Task: estimate the PBEsol on HSE06 bands + spin-orbit coupling result for GeSi$_2$ (I4$_1$/amd).
Answer: mean mobility of electrons over crystal directions at 300 K 1193 cm2/V·s, basal-plane electron mobility at 300 K 1610 cm2/V·s, electron mobility parallel to c at 300 K 359.1 cm2/V·s, electron mobility (strain-plane average, 300 K) 1610 cm2/V·s, μ$_e$ at 300 K (⊥ strained plane) 359.1 cm2/V·s and Tr(μ$_h$)/3 at T = 300 K 1263 cm2/V·s

Q: What does PET-OMat-S+D3(BJ) (machine-learned potential) give for BaMg2SeS2 (Immm)?
A: The ΔH$_f$ is -1.69 eV/atom.

Task: estimate the HSE06 result for CuInPd$_2$ (Fm$\bar{3}$m) (remark: without LO-TO splitting).
Answer: highest phonon wavenumber at q = 0 (without LO–TO splitting) 182 cm-1

Task: estimate the PET-OMat-S (machine-learned potential) result for Bi$_2$Co$_2$TiV (P$\bar{4}$m2) (with the lattice vectors of TiVCo$_2$Sb$_2$) (remark: without LO-TO splitting).
Answer: highest phonon wavenumber at q = 0 (without LO–TO splitting) 273 cm-1